DFT results

corundum-type In$_{2}$S$_{3}$(0001) slab, slab thickness = 11.9 Å / DFT-r2SCAN (remark: doubtful: it includes the strain energy of another functional's geometry) / surface energy γ: 0.2 J/m^2
monoclinic ordered CoGe$_{0.5}$Si$_{0.5}$(100) slab (space group P2$_{1}$), slab thickness = 13.4 Å / DFT (LDA) (remark: doubtful: it includes the strain energy of another functional's geometry) / surface energy γ: 1.9 J/m^2
monoclinic ordered Hf$_{0.5}$Zr$_{0.5}$Si(100) slab (space group P2$_{1}$/m), slab thickness = 5.3 Å / DFT-PBE / surface energy γ: 1.8 J/m^2
marcasite-type FeP$_{2}$(010) slab, slab thickness = 16.9 Å / r2SCAN+rVV10 (remark: doubtful: it includes the strain energy of another functional's geometry) / surface energy γ: 2.1 J/m^2
moganite (SiO$_{2}$), (001) face, slab thickness = 3.4 Å / DFT (LDA) / surface energy γ: 1.0 J/m^2 [experiment: SiO2 (amorphous): mean surface energy 0.259 J/m² (296 K, heat of solution)]
CoCuSi4 (space group R-3m), (11-20) surface, 7.7 Å film / MACE-MPA-0 (machine-learned potential) / surface energy γ: 1.0 J/m^2
MgS (space group P63mc), (10-10) surface, 6.9 Å film / DFT-r2SCAN (remark: doubtful: it includes the strain energy of another functional's geometry) / surface energy γ: 0.7 J/m^2
zinc-blende GaAs (space group F-43m), (110) surface, 14.2 Å film / PBE+D3(BJ) (remark: doubtful: it includes the strain energy of another functional's geometry) / surface energy γ: 0.8 J/m^2 [experiment: surface energy 0.86 J/m² (zinc-blende, (110) face)]
ZnO(10$\bar{1}$0) slab, slab thickness = 8.4 Å / SevenNet-l3i5 (machine-learned potential) / surface energy γ: 0.8 J/m^2
trigonal TiMoN$_{2}$(10$\bar{1}$0) slab (space group P$\bar{3}$m1), slab thickness = 9.9 Å / DFT-PBE / surface energy γ: 1.8 J/m^2
Nb2AsP (space group Pc), (010) surface, 9.6 Å film / r2SCAN+D3(BJ)-ATM / surface energy γ: 2.2 J/m^2
TaNbP2 (space group Pc), (010) surface, 14.1 Å film / DFT-PBE (remark: doubtful: it includes the strain energy of another functional's geometry) / surface energy γ: 2.3 J/m^2
monoclinic InAl$_{4}$P$_{3}$As$_{2}$(010) slab (space group Cm), slab thickness = 6.0 Å / DFT-PBE / surface energy γ: 0.8 J/m^2
rhombohedral Ni$_{3}$S$_{2}$(10$\bar{1}$1) slab (space group R32), slab thickness = 8.1 Å / DFT-r2SCAN (remark: doubtful: it includes the strain energy of another functional's geometry) / surface energy γ: 0.8 J/m^2
B2 CoAl(110) slab (space group Pm$\bar{3}$m), slab thickness = 10.1 Å / DFT-PBE / surface energy γ: 2.1 J/m^2
tetragonal ordered Sc$_{0.5}$In$_{0.5}$N(110) slab (space group P4/mmm), slab thickness = 9.1 Å / PET-MAD-S 1.6 (machine-learned potential) / surface energy γ: 1.1 J/m^2
tetragonal VAuZn$_{2}$(110) slab (space group P4/mmm), slab thickness = 3.9 Å / DFT-PBE (remark: doubtful: it includes the strain energy of another functional's geometry) / surface energy γ: 1.1 J/m^2
orthorhombic SrMgF$_{4}$(010) slab (space group Cmc2$_{1}$), slab thickness = 14.7 Å / DFT-PBE / surface energy γ: 0.4 J/m^2
2H-AlP(10$\bar{1}$0) slab, slab thickness = 6.7 Å / PET-MAD-S 1.6+D3(BJ) (machine-learned potential) / surface energy γ: 1.0 J/m^2
rhombohedral ordered Cd$_{0.5}$Zn$_{0.5}$S(11$\bar{2}$0) slab (space group R3m), slab thickness = 8.0 Å / Stillinger-Weber (force field) / surface energy γ: 1.0 J/m^2
CdPdO2 (space group Pmna), (110) surface, 7.0 Å film / MACE-MPA-0 (machine-learned potential) / surface energy γ: 0.9 J/m^2
In2Al2S5O (space group C2), (100) surface, 18.1 Å film / DFT-PBEsol / surface energy γ: 0.5 J/m^2
trigonal FeMo$_{2}$(11$\bar{2}$0) slab (space group P$\bar{3}$m1), slab thickness = 4.3 Å / EAM (force field) / surface energy γ: 2.0 J/m^2
SrCu2Sb2 (space group P4/nmm), (100) surface, 6.8 Å film / DFT-r2SCAN (remark: doubtful: it includes the strain energy of another functional's geometry) / surface energy γ: 0.6 J/m^2
AuSn4 (space group Ccce), (110) surface, 5.7 Å film / DFT (LDA) / surface energy γ: 0.5 J/m^2
B1 VC(001) slab, slab thickness = 8.3 Å / DFT-PBEsol (remark: doubtful: it includes the strain energy of another functional's geometry) / surface energy γ: 1.5 J/m^2 [experiment: VC (Fm-3m): mean surface energy 1.35 J/m²]
VO$_{2}$(R), (100) face, slab thickness = 9.1 Å / r2SCAN+rVV10 (remark: doubtful: it includes the strain energy of another functional's geometry) / surface energy γ: 1.0 J/m^2
tetragonal BaZnAsF(100) slab (space group P4/nmm), slab thickness = 8.4 Å / PBE+D3(BJ) (remark: doubtful: it includes the strain energy of another functional's geometry) / surface energy γ: 0.8 J/m^2
tetragonal LiBeAs(100) slab (space group P4/nmm), slab thickness = 7.5 Å / DFT-PBEsol (remark: doubtful: it includes the strain energy of another functional's geometry) / surface energy γ: 0.7 J/m^2
rock salt BaTe(110) slab, slab thickness = 19.7 Å / PET-OMAD-S+D3(BJ) (machine-learned potential) / surface energy γ: 0.7 J/m^2
rhombohedral InAlPBi(11$\bar{2}$0) slab (space group R3m), slab thickness = 8.6 Å / DFT-PBEsol / surface energy γ: 0.5 J/m^2
monoclinic ordered In$_{0.5}$Ga$_{0.5}$Sb(010) slab (space group Cm), slab thickness = 11.3 Å / DFT-PBEsol / surface energy γ: 0.4 J/m^2